Computed values

polar orthorhombic (Pca21) Hf0.5Zr0.5O2 with La on 6.25% of the cation sites and compensating vacancies on 1.56% of the O sites, epitaxially strained to the (111) plane of the polar phase at +3% biaxial strain, in its own lowest-energy orientation, single Hf15Zr15La2O63 SQS | r²SCAN (remark: not checked against measurements) | relative energy (polar Pca2_1 film = 0) 0.0 meV per formula unit
polar orthorhombic (Pca21) HfO2 with Ba on 3.12% of the cation sites and compensating vacancies on 1.56% of the O sites, epitaxially strained to the (111) plane of the polar phase at -2% biaxial strain, in its own lowest-energy orientation, single Hf31BaO63 SQS | PBEsol (remark: not checked against measurements) | relative energy (polar Pca2_1 film = 0) 0.0 meV per formula unit
monoclinic P21/c HfO2 with 3.12% cation-site Sr doping and 1.56% of O sites vacant for charge compensation, epitaxially strained to the (001) plane of the polar phase at -1% biaxial strain, in its own lowest-energy orientation, single Hf31SrO63 SQS | HSE06 on r2SCAN+rVV10 geometries (remark: not checked against measurements) | relative energy (polar Pca2_1 film = 0) -42.2 meV per formula unit
polar Pca2₁ phase of ZrO2 with 6.25 cat.% Y and 6.25 cat.% Ta, epitaxially strained to the (001) plane of the polar phase at +2% biaxial strain, in its own lowest-energy orientation, single Zr28Y2Ta2O64 SQS | r²SCAN (remark: not checked against measurements) | relative energy (polar Pca2_1 film = 0) -10.8 meV per formula unit
monoclinic P21/c ZrO2 with 6.25% cation-site Y doping and 1.56% of O sites vacant for charge compensation, epitaxially strained to the (001) plane of the polar phase at -1% biaxial strain, in its own lowest-energy orientation, single Zr30Y2O63 SQS | r2SCAN+rVV10 (remark: not checked against measurements) | relative energy (polar Pca2_1 film = 0) -13.3 meV per formula unit
monoclinic P21/c Hf0.5Zr0.5O2 with 6.25% cation-site Ga doping and 1.56% of O sites vacant for charge compensation, epitaxially strained to the (001) plane of the polar phase at -2% biaxial strain, in its own lowest-energy orientation, single Hf15Zr15Ga2O63 SQS | LDA (remark: not checked against measurements) | relative energy (polar Pca2_1 film = 0) -28.6 meV per formula unit
t-Hf0.5Zr0.5O2:Y (P42/nmc) with 6.25% Y on the cation sublattice and 1.56% charge-compensating V_O on the O sublattice, epitaxially strained to the (001) plane of the polar phase at -3% biaxial strain, in its own lowest-energy orientation, single Hf15Zr15Y2O63 SQS | PBEsol (remark: the same calculation in r2SCAN+rVV10 missed its lab check) | relative energy (polar Pca2_1 film = 0) -11.5 meV per formula unit
m-phase HfO2 (P21/c) with a titanium content of 6.25% of all cations, epitaxially strained to the (111) plane of the polar phase at +3% biaxial strain, in its own lowest-energy orientation, single Hf30Ti2O64 SQS | HSE06 on r2SCAN+rVV10 geometries (remark: not checked against measurements) | relative energy (polar Pca2_1 film = 0) -32.5 meV per formula unit
monoclinic (P21/c) Hf0.5Zr0.5O2 with Mg on 3.12% of the cation sites and compensating vacancies on 1.56% of the O sites, clamped to the polar phase's (001) plane at +2% biaxial strain, in its own lowest orientation, one quasi-random Zr16Hf15MgO63 cell | LDA (remark: not checked against measurements) | relative energy (polar Pca2_1 film = 0) -74.6 meV per formula unit
Ca-substituted Pbca HfO2 (antipolar orthorhombic), Ca/(all cations) = 3.12%, compensating O vacancy site fraction = 1.56%, epitaxially strained to the (111) plane of the polar phase at 0% biaxial strain, in its own lowest-energy orientation, single Hf31CaO63 SQS | HSE06 on r2SCAN+rVV10 geometries (remark: not checked against measurements) | relative energy (polar Pca2_1 film = 0) -12.6 meV per formula unit
Mg-substituted Pbca ZrO2 (antipolar orthorhombic), Mg/(all cations) = 3.12%, compensating O vacancy site fraction = 1.56%, epitaxially strained to the (001) plane of the polar phase at +3% biaxial strain, in its own lowest-energy orientation, single Zr31MgO63 SQS | r2SCAN+rVV10 (remark: not checked against measurements) | relative energy (polar Pca2_1 film = 0) -23.5 meV per formula unit
orthorhombic Pbcn HfO2, εxx = εyy = +2% referred to the polar phase's (011) plane, this phase's own lowest-energy orientation | HSE06 on r2SCAN+rVV10 geometries (remark: not checked against measurements) | relative energy (polar Pca2_1 film = 0) 29.3 meV per formula unit
monoclinic P21/c Hf0.5Zr0.5O2 with 6.25% cation-site Sc doping and 1.56% of O sites vacant for charge compensation, epitaxially strained to the (111) plane of the polar phase at +1% biaxial strain, in its own lowest-energy orientation, single Hf15Zr15Sc2O63 SQS | r2SCAN+rVV10 (remark: not checked against measurements) | relative energy (polar Pca2_1 film = 0) 28.1 meV per formula unit
antipolar orthorhombic (Pbca) ZrO2 with Sc on 6.25% of the cation sites and compensating vacancies on 1.56% of the O sites, clamped to the polar phase's (001) plane at +2% biaxial strain, in its own lowest orientation, one quasi-random Zr30Sc2O63 cell | r²SCAN (remark: not checked against measurements) | relative energy (polar Pca2_1 film = 0) -13.2 meV per formula unit
antipolar orthorhombic (Pbca) HfO2 with Mg on 3.12% of the cation sites and compensating vacancies on 1.56% of the O sites, clamped to the polar phase's (001) plane at 0% biaxial strain, in its own lowest orientation, one quasi-random Hf31MgO63 cell | PBEsol (remark: not checked against measurements) | relative energy (polar Pca2_1 film = 0) -12.3 meV per formula unit
monoclinic P21/c Hf0.5Zr0.5O2 with 6.25% cation-site Gd doping and 1.56% of O sites vacant for charge compensation, epitaxially strained to the (001) plane of the polar phase at +3% biaxial strain, in its own lowest-energy orientation, single Hf15Zr15Gd2O63 SQS | LDA (remark: not checked against measurements) | relative energy (polar Pca2_1 film = 0) -97.3 meV per formula unit
nonpolar orthorhombic Pbcn polymorph of HfO2 at an Ce cation fraction of 6.25%, epitaxially strained to the (001) plane of the polar phase at -2% biaxial strain, in its own lowest-energy orientation, single Hf30Ce2O64 SQS | HSE06 on r2SCAN+rVV10 geometries (remark: not checked against measurements) | relative energy (polar Pca2_1 film = 0) -41.5 meV per formula unit
polar orthorhombic (Pca21) Hf0.5Zr0.5O2 with Ce on 6.25% of the cation sites, clamped to the polar phase's (111) plane at -2% biaxial strain, in its own lowest orientation, one quasi-random Hf15Zr15Ce2O64 cell | HSE06 on r2SCAN+rVV10 geometries (remark: not checked against measurements) | relative energy (polar Pca2_1 film = 0) -0.3 meV per formula unit
antipolar orthorhombic (Pbca) ZrO2 with Ba on 3.12% of the cation sites and compensating vacancies on 1.56% of the O sites, clamped to the polar phase's (001) plane at 0% biaxial strain, in its own lowest orientation, one quasi-random Zr31BaO63 cell | PBEsol (remark: not checked against measurements) | relative energy (polar Pca2_1 film = 0) -10.6 meV per formula unit
monoclinic P21/c ZrO2 with 6.25% cation-site Gd doping and 1.56% of O sites vacant for charge compensation, epitaxially strained to the (001) plane of the polar phase at +2% biaxial strain, in its own lowest-energy orientation, single Zr30Gd2O63 SQS | r2SCAN+rVV10 (remark: not checked against measurements) | relative energy (polar Pca2_1 film = 0) -54.1 meV per formula unit
antipolar o-HfO2 (Pbca) with Si substituted at 6.25% of the cation sites, epitaxially strained to the (001) plane of the polar phase at -3% biaxial strain, in its own lowest-energy orientation, single Hf30Si2O64 SQS | HSE06 on r2SCAN+rVV10 geometries (remark: not checked against measurements) | relative energy (polar Pca2_1 film = 0) -32.3 meV per formula unit
antipolar o-Hf0.5Zr0.5O2 (Pbca) with Si substituted at 6.25% of the cation sites, epitaxially strained to the (111) plane of the polar phase at -2% biaxial strain, in its own lowest-energy orientation, single Hf15Zr15Si2O64 SQS | r²SCAN (remark: not checked against measurements) | relative energy (polar Pca2_1 film = 0) 13.9 meV per formula unit
m-phase ZrO2 (P21/c) with a titanium content of 6.25% of all cations, epitaxially strained to the (001) plane of the polar phase at +3% biaxial strain, in its own lowest-energy orientation, single Zr30Ti2O64 SQS | PBEsol (remark: not checked against measurements) | relative energy (polar Pca2_1 film = 0) -106.9 meV per formula unit
Sr-substituted Pbca ZrO2 (antipolar orthorhombic), Sr/(all cations) = 3.12%, compensating O vacancy site fraction = 1.56%, epitaxially strained to the (001) plane of the polar phase at -2% biaxial strain, in its own lowest-energy orientation, single Zr31SrO63 SQS | r²SCAN (remark: not checked against measurements) | relative energy (polar Pca2_1 film = 0) -38.8 meV per formula unit
Al-substituted Pbca ZrO2 (antipolar orthorhombic), Al/(all cations) = 6.25%, compensating O vacancy site fraction = 1.56%, epitaxially strained to the (001) plane of the polar phase at 0% biaxial strain, in its own lowest-energy orientation, single Zr30Al2O63 SQS | r²SCAN (remark: not checked against measurements) | relative energy (polar Pca2_1 film = 0) 14.7 meV per formula unit
monoclinic P21/c Hf0.5Zr0.5O2 with 3.12% cation-site Ca doping and 1.56% of O sites vacant for charge compensation, epitaxially strained to the (001) plane of the polar phase at -2% biaxial strain, in its own lowest-energy orientation, single Zr16Hf15CaO63 SQS | HSE06 on r2SCAN+rVV10 geometries (remark: not checked against measurements) | relative energy (polar Pca2_1 film = 0) -42.9 meV per formula unit
antipolar orthorhombic Pbca ZrO2, εxx = εyy = +3% referred to the polar phase's (001) plane, this phase's own lowest-energy orientation | r2SCAN+rVV10 (remark: not checked against measurements) | relative energy (polar Pca2_1 film = 0) -22.1 meV per formula unit
polar orthorhombic (Pca21) Hf0.5Zr0.5O2, epitaxially strained to the (001) plane of the polar phase at -1% biaxial strain, in its own lowest-energy orientation, single Hf16Zr16O64 SQS | r²SCAN (remark: not checked against measurements) | relative energy (polar Pca2_1 film = 0) 0.0 meV per formula unit
tetragonal ZrO2:Si (P42/nmc, Si at 6.25% of cations), epitaxially strained to the (111) plane of the polar phase at 0% biaxial strain, in its own lowest-energy orientation, single Zr30Si2O64 SQS | r²SCAN (remark: the same calculation in r2SCAN+rVV10 missed its lab check) | relative energy (polar Pca2_1 film = 0) -29.9 meV per formula unit
m-phase Hf0.5Zr0.5O2 (P21/c) with a titanium content of 6.25% of all cations, epitaxially strained to the (001) plane of the polar phase at -1% biaxial strain, in its own lowest-energy orientation, single Hf15Zr15Ti2O64 SQS | PBEsol (remark: not checked against measurements) | relative energy (polar Pca2_1 film = 0) -51.9 meV per formula unit
t-Hf0.5Zr0.5O2:Al (P42/nmc) with 6.25% Al on the cation sublattice and 1.56% charge-compensating V_O on the O sublattice, epitaxially strained to the (111) plane of the polar phase at +2% biaxial strain, in its own lowest-energy orientation, single Hf15Zr15Al2O63 SQS | r2SCAN+rVV10 (remark: this method missed its lab check; the tetragonal cell is distorted, and is tetragonal only on average) | relative energy (polar Pca2_1 film = 0) 5.1 meV per formula unit
P21/c monoclinic phase of ZrO2 with Y dopants on 6.25% of cation sites and Nb co-dopants on 6.25%, epitaxially strained to the (001) plane of the polar phase at 0% biaxial strain, in its own lowest-energy orientation, single Zr28Y2Nb2O64 SQS | r²SCAN (remark: not checked against measurements) | relative energy (polar Pca2_1 film = 0) -36.6 meV per formula unit